ZrZnTe [P4/nmm, tetragonal]; r2SCAN+rVV10; largest site-resolved magnetic moment 0.17 Bohr magnetons; J_s 0.07 T; absolute spin polarisation at the Fermi level 13 %
Mn5Ni [Amm2]; r2SCAN; largest site-resolved magnetic moment 3.63 Bohr magnetons; J_s 0.00 T; absolute spin polarisation at the Fermi level 0.00 %
Y2MnCo3 [R-3m]; r2SCAN; largest site-resolved magnetic moment 3.35 Bohr magnetons; J_s 0.76 T; absolute spin polarisation at the Fermi level 51 %; energy of the lowest non-ferromagnetic order relative to the ferromagnetic state 74 meV per magnetic atom
Ti₂O₃ [P1̄, triclinic]; r2SCAN+U; largest site-resolved magnetic moment 0.67 Bohr magnetons; J_s 0.00 T; energy of the lowest non-ferromagnetic order relative to the ferromagnetic state -15.4 meV per magnetic atom